We ran PBEsol ΔSCF on r2SCAN+rVV10 geometries on a C atom (in CO; bonded to O, and to Ir of the surface) of reacted CoCp(CO)2 (split into C6H5CoO (on Ir) and CO (on Ir)) on Ir(111)-(2×2)-O (θ = 1/4, fcc sites) (adsorbate coverage of 0.98 per nm²) (remark: its lab check passed, but had no case like this; other products may be lower) and found that its core-level C 1s binding energy (from the Fermi level, calibrated to one measured line) is 286.20 eV.
When cyclo[C(O)CCHCHCHCHCHCH]* + O* → cyclo[C(O)CCCHCHCHCHCH]* + OH* on Cu(111) is calculated with r2SCAN+rVV10//rev-vdW-DF2 (remark: the same calculation in rev-vdW-DF2 missed its lab check), the activation barrier from the separately adsorbed reactants is 1.41 eV.
We ran rev-vdW-DF2 on the reaction Ta(N(CH3)2)2(NH2)* → Ta(HN(CH3)2)(N(CH3)2)(NH)* on N-terminated ε-TaN(10-11) (remark: this method puts whole depositions too far uphill) and found that its reaction energy (each species adsorbed separately) is -0.17 eV.
We ran B2GP-PLYP-D3(BJ)//ωB97X-D3(BJ) on gaseous W(PF3)⁻ (doublet, anion of: (trifluorophosphine)tungsten) (remark: a ground state's spin is unsure; spin-contaminated) and found that its electronic energy of the quartet relative to the doublet is 0.30 eV.
When gaseous RuF5 is calculated with ωB97M-V//ωB97X-D3(BJ), the ground-state spin multiplicity is 4.
When the reaction Si(nBu)(OH)3 → C4H11O3Si* + H* (by O-H scission; Si(nBu)(OH)3 = butyltrihydroxysilane) on Ru (0001), bare (1.01 nm² supercell, gas pressure 10 Pa) is calculated with transition-state theory on rev-vdW-DF2//r2SCAN+rVV10 (remark: this method missed its lab check on sticking probabilities; assumes that the H is carried off; with estimated vibrations), the log10 of the net rate per site in s⁻¹, ignoring competing reactions (150 °C) is 4.3, the log10 of the net rate per site in s⁻¹, ignoring competing reactions (250 °C) is 4.3, the log10 of the net rate per site in s⁻¹, ignoring competing reactions (350 °C) is 4.3 and the log10 of the net rate per site in s⁻¹, ignoring competing reactions (450 °C) is 4.2.
When the 24 Ga atoms in low-density a-InGaZnO4 model with ρ = 5.53 g·cm⁻³ (undefected host, quenched structure no. 8) is calculated with DFT (r2SCAN) (remark: not checked against measurements; a learned potential made the glass), the mean initial-state Ga 1s binding-energy shift (of the 20 bonded to 4 O, relative to the mean of all) is -0.02 eV and the mean initial-state Ga 1s binding-energy shift (of the 4 bonded to 5 O, relative to the mean of all) is 0.11 eV.
We ran r2SCAN+rVV10 on the reaction SiH3Cl(g) → SiH2Cl* + H* (dissociative adsorption) at two neighbouring rebonded atoms at a step's foot (bare Si and bare Si) on clean Si(001)-(2×1) terraces separated by rebonded SB steps (4.73 nm² slab cell) (remark: this method missed its lab check on barriers; a structure isn't fully relaxed; the steps were kept buckled, though a level form with spins is lower in some methods) and found that its reverse barrier is 2.13 eV.
When Ni migration by the vacancy mechanism in MoN (space group Pnma) (on Mo's site, paired with a vacancy of Mo, axes b < c < a) is calculated with RPBE on r2SCAN geometries (remark: not checked against measurements; the perfect host can distort, which makes this less sure), the solute-vacancy binding energy (positive if they attract) is 0.39 eV.
We ran hybrid DFT (HSE06) on a La-for-Hf substitution paired with an O vacancy in monoclinic HfO2 (charge +2, spin 1/2, on the O site with 3 Hf at a mean 2.08 Å, about C1 symmetry, nucleus: Hf with 7 O at 2.04 to 2.21 Å, 2.19 Å from the atom with the most spin) (remark: the isotropic part lacks core polarization) and found that its isotropic ¹⁷⁷Hf hyperfine coupling a is -14.3 MHz and its axial ¹⁷⁷Hf hyperfine coupling b (A∥ = a + 2b) is -0.72 MHz.
We ran optB88-vdW//rev-vdW-DF2 on cyclo[CH2CH2CH2CH2CH2] adsorbed on Mo(111) (remark: the same calculation in rev-vdW-DF2 missed its lab check on binding energies) and found that its harmonic free energy of adsorption at 10 Pa (200 °C) is 0.49 eV, its harmonic free energy of adsorption at 10 Pa (300 °C) is 0.72 eV and its harmonic free energy of adsorption at 10 Pa (400 °C) is 0.94 eV.
When W2CoB2 (space group Immm, #71) is calculated with PBEsol + Boltzmann transport (remark: the same calculation in r2SCAN missed its lab check), the phonon-limited resistivity at 373 K (along a) is 23.2 μΩ cm, the phonon-limited resistivity at 373 K (along b) is 17.6 μΩ cm, the phonon-limited resistivity at 373 K (along c) is 31.0 μΩ cm and the phonon-limited resistivity at 373 K (averaged over directions) is 22.7 μΩ cm.